Computed values

| Compound | Symmetry | Functional | Result |
|---|---|---|---|
| LaCu4Al | Cmmm | r2SCAN meta-GGA | magnitude of CQ(Al) 1.91 MHz; highest ν_NQR(Al) 0.569 MHz |
| SrCu3O4 | P4/mmm | r2SCAN meta-GGA | rigidity modulus 46.2 GPa; Young's modulus (Y) 120 GPa; Poisson's ratio ν 0.30; density 5.35 g/cm³; bulk modulus under hydrostatic loading 71.5 GPa; universal anisotropy index A^U 4.8 |
| Sm5Ir2O12 | C2/m | r2SCAN meta-GGA | electron effective mass in a direction tilted 2 degrees from the a axis 20 m_0; electron effective mass me* along the b direction 47 m_0 |
| ilmenite NiTiO3 | R-3 | r2SCAN+U | bulk elastic modulus 201 GPa |
| K2BiUO6 | P4/m | r2SCAN meta-GGA | electron occupation of the 6d subshell per uranium atom 1.7; U 6d-band center vs. VBM (occupied states) -3.64 eV; electron occupation of the 5f subshell per uranium atom 2.5; U 5f-band center vs. VBM (occupied states) -2.55 eV; electron occupation of the 2p subshell per oxygen atom 4.8; O 2p-band center vs. VBM (occupied states) -2.59 eV |
| RhPd4Cu5 | P4/mmm | r2SCAN meta-GGA | Rh magnetic moment 0.94 Bohr magnetons |
| Ba2Cu2AlF12 | P-1 | r2SCAN meta-GGA | electron occupation of the 2p subshell per fluorine atom 5.7; F 2p-band center vs. VBM (occupied states) -3.64 eV |
| RbCmSe4 | P4/nbm | r2SCAN+rVV10 | atomic volume 28.4 Å³ per atom |
| BaSrLa2 | P4mm | r2SCAN meta-GGA | E_form 0.07 eV per atom |
| Ca2PtCu4Ge3 | P-4m2 | r2SCAN meta-GGA | real permittivity ε′ at 633 nm -12; imaginary part of the dielectric function at 633 nm 13 |
| Y6CSe2S3 | C2/m | r2SCAN meta-GGA | real permittivity ε′ at 633 nm -2.2; imaginary part of the dielectric function at 633 nm 3.3 |
| Mg4AlSn | P4/mmm | r2SCAN meta-GGA | Mg–Al nearest-neighbor distance 2.87 Å; Mg–Sn nearest-neighbor distance 2.93 Å |